Q: What does r²SCAN give for the (10-11) facet of Ti10In3Sb3 (P-62m, No. 189)?
A: The work function is 3.9 eV.